Computed values

SevenNet-0 (machine-learned potential) run on Nb-In compound Nb2In (space group I4/mmm) finished: compression modulus = 123 GPa
GGA-PBEsol run on Y-Zr-Cu-Sn compound YZrCu2Sn2 (space group P-6m2) finished: compression modulus = 98 GPa
PET-OMAD-S+D3(BJ) (machine-learned potential) run on MgGa2S2Te2 (space group C2) finished: compression modulus = 39 GPa
GFN1-xTB (tight binding) run on Pb6CdSTe6 (space group R3m) finished: compression modulus = 68 GPa
MACE-MPA-0 (machine-learned potential) run on yttrium tantalum germanide YTa2Ge2 (space group I4/mmm) finished: compression modulus = 133 GPa
vdW-DF2 run on Rb2AsOF5 (space group I4mm) finished: compression modulus = 21 GPa
GGA-PBEsol run on HgZn2S3 (space group C2) finished: compression modulus = 63 GPa
PET-OMat-S (machine-learned potential) run on Mg2Zn5STe6 (space group R3m) finished: compression modulus = 40 GPa
GGA-PBEsol run on thallium bismuth selenide Tl3BiSe4 (space group I4/mmm) finished: compression modulus = 48 GPa
GGA-PBEsol run on cesium potassium palladium chloride CsKPdCl4 (space group Pmmm) finished: compression modulus = 13 GPa
GGA-PBEsol run on Cu4Cd2SiGeS8 (space group Pm) finished: compression modulus = 82 GPa
SevenNet-0+D3(BJ) (machine-learned potential) run on SrGeF (space group R-3m) finished: compression modulus = 43 GPa